DFT results

Ra2CoNbO6 (#139) | r2SCAN+U | electron density of states mass: 9.6 m_e | effective density of conduction states at 300 K: 7.5e+20 per cm³ | distance to the next conduction band of its spin: 0.00 eV | hole mass: 1.2 m_e | hole density of states mass: 1.6 m_e | effective density of valence states at 300 K: 5.3e+19 per cm³
BaSrMgAsP (Cmc21) | r2SCAN+rVV10 | electron density of states mass: 0.63 m_e | effective density of conduction states at 300 K: 1.3e+19 per cm³ | distance to the next conduction band: 0.64 eV | hole mass: 0.88 m_e | hole density of states mass: 1.0 m_e | effective density of valence states at 300 K: 2.6e+19 per cm³
Na4HfTe4 (#121) | r2SCAN+rVV10 | electron density of states mass: 1.4 m_e | effective density of conduction states at 300 K: 4.1e+19 per cm³ | distance to the next conduction band: 0.26 eV | hole mass: 3.6 m_e | hole density of states mass: 4.9 m_e | effective density of valence states at 300 K: 2.8e+20 per cm³
Rb4Au2BiSb (#38) | r2SCAN+rVV10 | electron density of states mass: 0.48 m_e | effective density of conduction states at 300 K: 8.4e+18 per cm³ | distance to the next conduction band: 0.12 eV | hole mass: 2.1 m_e | hole density of states mass: 3.0 m_e | effective density of valence states at 300 K: 1.3e+20 per cm³
RbNaSeO3 (#164) | DFT (r2SCAN) | electron density of states mass: 1.9 m_e | effective density of conduction states at 300 K: 6.5e+19 per cm³ | distance to the next conduction band: 0.89 eV | hole mass: 4.6 m_e | hole density of states mass: 14 m_e | effective density of valence states at 300 K: 1.3e+21 per cm³
Ag2Si2O5 (#60) | DFT (r2SCAN) | electron density of states mass: 0.63 m_e | effective density of conduction states at 300 K: 1.3e+19 per cm³ | distance to the next conduction band: 0.22 eV | hole mass: 3.8 m_e | hole density of states mass: 5.2 m_e | effective density of valence states at 300 K: 3e+20 per cm³
KCoSbF6 (#143) | r2SCAN+U | electron density of states mass: 8.7 m_e | effective density of conduction states at 300 K: 6.4e+20 per cm³ | distance to the next conduction band of its spin: 0.76 eV | distance to the conduction bottom of the other spin: 0.91 eV | hole mass: 4.8 m_e | hole density of states mass: 6.6 m_e
AgMnS2 (#2) | DFT (r2SCAN) | electron density of states mass: 0.80 m_e | effective density of conduction states at 300 K: 1.8e+19 per cm³ | distance to the next conduction band of its spin: 1.56 eV | hole mass: 0.76 m_e | hole density of states mass: 1.3 m_e | effective density of valence states at 300 K: 3.8e+19 per cm³
Li2ErYSe4 (P2/m) | DFT (r2SCAN) | electron density of states mass: 0.94 m_e | effective density of conduction states at 300 K: 2.3e+19 per cm³ | distance to the next conduction band: 0.02 eV | hole mass: 0.78 m_e | hole density of states mass: 2.2 m_e | effective density of valence states at 300 K: 8e+19 per cm³
Y2PbAt2 (#166) | r2SCAN+rVV10 | electron density of states mass: 2.7 m_e | effective density of conduction states at 300 K: 1.1e+20 per cm³ | distance to the next conduction band: 1.66 eV | hole mass: 0.69 m_e | hole density of states mass: 1.5 m_e | effective density of valence states at 300 K: 4.5e+19 per cm³
Ag2SnGeSe4 (Pmn21) | r2SCAN+rVV10 | electron density of states mass: 1.6 m_e | effective density of conduction states at 300 K: 5.3e+19 per cm³ | distance to the next conduction band: 0.00 eV | hole mass: 0.40 m_e | hole density of states mass: 1.5 m_e | effective density of valence states at 300 K: 4.8e+19 per cm³
Tl2PdF4 (#12) | DFT (r2SCAN) | electron density of states mass: 6.8 m_e | effective density of conduction states at 300 K: 4.5e+20 per cm³ | distance to the next conduction band: 1.87 eV | hole mass: 1.6 m_e | hole density of states mass: 1.6 m_e | effective density of valence states at 300 K: 5e+19 per cm³